First-principles data

formula & system & method & minimum bond length from adsorbed-species hydrogen to surface aluminum [Å] \\
\hline
atomic H adsorbed on Al-terminated RuAl(100) precovered with 2.5 acac per nm² & 1.61 nm² cell, acac: acetylacetonate & rev-vdW-DF2 & 1.64 \\